Simulation summary

[DFT-PBEsol] alpha-MoB2, neutral B vacancy (VB), periodic cell with 24 atoms (remark: doubtful: the average over energy may be far from the value at the Fermi level itself, and can even change the other way): density of states within about 0.4 eV of the Fermi level = 0.447 states/eV per atom